First-principles data

We ran r2SCAN+rVV10 on YNi2SiGe (P4/nmm) (1 + 1 superlattice) and found that its near-Fermi-level density of states (DOS, window half-width ≈ 0.4 eV) is 0.504 states/eV per atom.

We ran DFT-r2SCAN on cubic Co₄FeNb (F4̄3m, #216) and found that its near-Fermi-level density of states (DOS, window half-width ≈ 0.4 eV) is 1.036 states/eV per atom, its spin polarization P close to the Fermi level is -57.02 % and its maximum site-projected spin moment is 2.900 μ_B.

When trigonal Al₁₀MoW (P321, #150) (periodic 2/2 multilayer) is calculated with DFT-r2SCAN, the near-Fermi-level density of states (DOS, window half-width ≈ 0.4 eV) is 0.177 states/eV per atom.

We ran WC on orthorhombic PbPdSe (Pca2₁, #29) and found that its near-Fermi-level density of states (DOS, window half-width ≈ 0.4 eV) is 0.346 states/eV per atom.

When tetragonal Cd₂Ni₂Pt₂TiZr (P4̄m2, #115) (periodic 1/1 multilayer) is calculated with DFT-PBEsol, the near-Fermi-level density of states (DOS, window half-width ≈ 0.4 eV) is 0.743 states/eV per atom.

We ran optB88-vdW on rhombohedral CrCuTe₂ (R3̄m, #166) and found that its near-Fermi-level density of states (DOS, window half-width ≈ 0.4 eV) is 0.203 states/eV per atom, its spin polarization P close to the Fermi level is 66.25 % and its maximum site-projected spin moment is 3.017 μ_B.

We ran DFT-PBEsol on orthorhombic BiCoGaInLa (Pmm2, #25) (periodic 2/2 multilayer) and found that its near-Fermi-level density of states (DOS, window half-width ≈ 0.4 eV) is 0.682 states/eV per atom, its shear modulus (VRH average) is 28.38 GPa, its E_Hill is 75.35 GPa, its Poisson's ratio (Voigt–Reuss–Hill average) is 0.327, its longitudinal acoustic velocity (polycrystalline average) is 3.632 km/s and its transverse sound velocity vt of the polycrystalline aggregate is 1.840 km/s.

We ran DFT (LDA) on orthorhombic Ag₂AlGaPd₄ (Pmmm, #47) (periodic 1/1 multilayer) and found that its near-Fermi-level density of states (DOS, window half-width ≈ 0.4 eV) is 0.297 states/eV per atom.